According to PBEsol, Au5Si [P-62m, #189] has a formation energy of 0.06 eV per atom. At the PBEsol level, AuZn4 [I4/mmm, #139] (remark: without LO-TO splitting) shows a highest zone-center phonon frequency of 192 cm⁻¹. According to LDA, tellurium disulfide (TeS2) [R-3m, #166] has a calculated band gap of 0.25 eV. According to r2SCAN, YPdZnGe2 [I-4m2, #119] has a resistivity times mean free path, ρλ (along c) of 24.16 10⁻¹⁶ Ω m². According to PBEsol, Ta7Mo [Cmmm, #65] ((010) in-plane biaxial strain of -1.6%) has a lowest optical phonon at the zone centre (negative if imaginary) of 99.06 cm⁻¹. According to r2SCAN, SrSnO3 [Cmcm] (-0.8% uniaxial strain along [100]) has a lowest optical phonon at the zone centre (negative if imaginary) of 94.16 cm⁻¹, a mean electronic relative permittivity of 3.922 and a long-wavelength refractive index (mean over directions) of 1.980. According to PBEsol, SrCoSi [P4/nmm] has a formation energy of -0.52 eV per atom. According to PET-MAD-S 1.6 (machine-learned potential), InAlPSb [P2221] has a shear modulus (Hill average) of 28.41 GPa, a Young's modulus (Hill average) of 73.22 GPa, a Poisson's ratio (Hill average) of 0.288, a Vickers hardness (empirical estimate) of 4.290 GPa, a longitudinal speed of sound in a polycrystal of 4.615 km/s and a transverse speed of sound in a polycrystal of 2.516 km/s.